Crystal & Space group & System & Functional & Remark & Formation energy [eV] \\
\hline
Ti₃TaRu₄ & P4/mmm & neutral Ta-on-Ti antisite (Ta(Ti)) (8-fold site), 32 atoms per supercell, pure elements as reference & r2SCAN+D3(BJ)+SOC & doubtful: it includes the strain energy of another functional's geometry & 0.88 \\
Mg₃Cd₃Zn₂Se₈ & P4̄ & neutral Cd vacancy (V(Cd)) (site 2 of 2), 32 atoms per supercell, pure elements as reference & mBEEF & doubtful: it includes the strain energy of another functional's geometry & 3.67 \\
TiSn₂TaSe₈ & C2/m & neutral Se vacancy (V(Se)) (site 1 of 4), 24 atoms per supercell, pure elements as reference & optB88-vdW & doubtful: it includes the strain energy of another functional's geometry & 0.91 \\
NbW₃S₇Se & Cm & neutral S interstitial (Sᵢ), 24 atoms per supercell, pure elements as reference & rVV10 & doubtful: the cells may differ in a second way, such as a distortion that only some of them made, so their differences needn't come from the stated change & 2.45 \\
NiCuAl₂ & Cm & neutral Ni-on-Al antisite (Ni(Al)) (next to 9 Al and 3 Ni), 36 atoms per supercell, pure elements as reference & DFT-LDA & doubtful: it includes the strain energy of another functional's geometry & -0.27 \\
In7GaP7Sb & Cm & neutral In vacancy (site 5 of 7), 32-atom cell, from the pure elements & r2SCAN+rVV10 & - & 4.07 \\
Sn2SSe3 & Pmn21 & neutral Sn vacancy (next to 2 S and 4 Se), 24-atom cell, from the pure elements & r²SCAN & doubtful: it includes the strain energy of another functional's geometry & 2.86 \\
Y4PtAl3 & Pmm2 & neutral Al vacancy (site 2 of 3), 32-atom cell, from the pure elements & HSE & doubtful: it includes the strain energy of another functional's geometry & 2.04 \\
LaIrZn & Pnma & neutral La vacancy (V(La)), 24 atoms per supercell, pure elements as reference & rev-vdW-DF2 & doubtful: it includes the strain energy of another functional's geometry & 3.91 \\
ScSi2TaO8 & I-4 & neutral O interstitial, 24-atom cell, from the pure elements & DFT-LDA & doubtful: it includes the strain energy of another functional's geometry & 1.90 \\
Cu₂ZnI₄ & I4̄2m & neutral Cu interstitial (Cuᵢ), 35 atoms per supercell, pure elements as reference & GGA-PBEsol & - & 2.03 \\
MgCdS₂ & P3m1 & neutral Mg vacancy (V(Mg)) (site 2 of 3), 48 atoms per supercell, pure elements as reference & PET-OMat-S (machine-learned potential) & - & 5.08 \\